Computed values

At the DFT (PBEsol) level, a foreign Si atom on the (111) crystal face of Cu (Fm3̄m) (substitutional Si on an edge Cu site of the {100}-microfaceted (A) step of unreconstructed (557), terrace width 12.4 Å, Si spacing 7.6 Å along the step) (remark: converged only to about 0.04 eV) shows a WF shift vs. the pristine surface of 0.11 eV.